Computed values

monoclinic hafnium oxide, S_O-Ta_Hf pair, charge 0, spin 1/2, on the O site with 3 Hf at a mean 2.08 Å, about C1 symmetry, nucleus: Hf with 6 O at 2.04 to 2.34 Å and 1 S at 2.38 Å, 4.43 Å from the atom with the most spin
functional: HSE06
remark: hardly checked against measurements for such a metal; the isotropic part lacks core polarization
principal component of A(¹⁷⁷Hf) with the smallest absolute value: 19.9 MHz
¹⁷⁷Hf A-tensor eigenvalue of intermediate magnitude: 20.2 MHz
largest-magnitude principal value of the ¹⁷⁷Hf hyperfine tensor: 23.4 MHz

HfZrO4 (Pc), Mn on Hf's site, polar orthorhombic phase, Hf and Zr in alternate (001) planes, charge -1, spin 2, about C1 symmetry, nucleus: Hf with 7 O at 2.04 to 2.28 Å, 3.69 Å from the atom with the most spin, mean of 2 alike
functional: HSE06
remark: hardly checked against measurements for such a metal; the isotropic part lacks core polarization
principal component of A(¹⁷⁷Hf) with the smallest absolute value: 0.44 MHz
¹⁷⁷Hf A-tensor eigenvalue of intermediate magnitude: 0.55 MHz
largest-magnitude principal value of the ¹⁷⁷Hf hyperfine tensor: 0.85 MHz